DFT-HSE06 predicts that orthorhombic Sr2Ge (Pnma) has a net moment of 0.0 μB/atom.
DFT-r2SCAN gives LiCdSb (P63/mmc) a net moment of 0.0 μB/atom.
DFT-HSE06 gives Ba2CuTeO6 (I4/mmm) a net moment of 0.0 μB/atom.
DFT-r2SCAN gives rocksalt MgSe (Fm-3m) a net moment of 0.0 μB/atom.
DFT-HSE06 gives LaCoO3 (C2/c) a net moment of 0.4 μB/atom. Experimentally, LaCoO3 (phase not stated) has a saturation moment per atom of 0.14 μB (film, 10 K, epitaxially strained on LSAT(111)).
DFT-r2SCAN gives Zr4N3 (C2/m) a net moment of 0.0 μB/atom.
DFT-r2SCAN predicts that NaLaTiO4 (P4/nmm) has a net moment of 0.0 μB/atom.
DFT-r2SCAN gives double perovskite Ba2MgWO6 (Fm-3m) a net moment of 0.0 μB/atom.
r²SCAN+U predicts that Li11Mn12(BO3)12 (P1) (remark: the magnetic order is undecided) has a net moment of 0.1 μB/atom.
r²SCAN+rVV10 predicts that SnGeTe2 (R-3m) has a net moment of 0.0 μB/atom.
DFT-r2SCAN predicts that Cu3Ge (P63/mmc) has a net moment of 0.0 μB/atom.
DFT-r2SCAN predicts that SrMgF4 (C2/c) has a net moment of 0.0 μB/atom.
DFT-r2SCAN predicts that RuGa2 (P4/mmm) has a net moment of 0.0 μB/atom.
DFT-r2SCAN predicts that ThAu2In (Fm-3m) has a net moment of 0.0 μB/atom.
r²SCAN+rVV10 gives K3TaTe4 (I-43m) a net moment of 0.0 μB/atom.
DFT-r2SCAN predicts that PbMg2F6 (P-31m) has a net moment of 0.0 μB/atom.
DFT-HSE06 gives AgMg2F5 (Cmmm) a net moment of 0.0 μB/atom.
DFT-r2SCAN gives YAl3N4 (Pmn21) a net moment of 0.0 μB/atom.
DFT-r2SCAN predicts that Bi7Ta3O18 (P1) has a net moment of 0.0 μB/atom.
DFT-r2SCAN gives B1 NaBr a net moment of 0.0 μB/atom.
r²SCAN+rVV10 predicts that Bi5In2O12 (C2/m) has a net moment of 0.0 μB/atom.
DFT-r2SCAN predicts that Zr5Si3H (P63/mcm) has a net moment of 0.0 μB/atom.
r²SCAN+rVV10 gives V3AsTe3 (P63/m) a net moment of 0.0 μB/atom.
DFT-HSE06 gives Ba8Mn8O21 (Pm) a net moment of 0.0 μB/atom.
r²SCAN+rVV10 predicts that RbMgBr3 (P63/mmc) has a net moment of 0.0 μB/atom.
DFT-r2SCAN gives Fe14AlGe (Pm-3m) a net moment of 2.3 μB/atom.
DFT-r2SCAN gives Cr3Se8 (R-3) a net moment of 0.7 μB/atom.
r²SCAN+U+rVV10 predicts that CuTiF6 (P-1) has a net moment of 0.0 μB/atom.
r²SCAN+U predicts that BaFe2O4 (Cmc21) has a net moment of 0.0 μB/atom.
DFT-r2SCAN predicts that Sr2IrO4 (I4/mmm) (remark: the magnetic order is undecided) has a net moment of 0.1 μB/atom. Experimentally, Sr2IrO4 (I41/acd) has a saturation moment per atom of 0.0071 μB (polycrystal, 5 K, weak ferromagnet, value at 70 kOe, magnetometry).
DFT-r2SCAN predicts that Cu3VSe2S2 (Cmm2) has a net moment of 0.0 μB/atom.
r²SCAN+rVV10 gives Hf2ZrN4 (Cmcm) a net moment of 0.0 μB/atom.